Bi15MoAs8S12 (P3m1, #156) was studied in hybrid DFT (HSE06), where its calculated energy band gap equals 0.6 eV. LiBa7Cu4Ir4O24 (P1, #1) was studied in r²SCAN+U, where its formation enthalpy equals -1.8 eV/atom.